Within PBEsol, a (0001) film of Ga2O3 (about 9 Å thick) is found to have a lattice constant a of 5.006 Å, an average nearest-neighbor distance of 1.879 Å and a separation of the outermost nuclei along the surface normal of 6.849 Å. Within revPBE, Fe<sub>2</sub>As(001) in P4/nmm, #129 (5.8 Å thick layer) (remark: doubtful: it includes the strain energy of another functional's geometry) is found to have an E<sub>surf</sub> of 0.5 J m-2.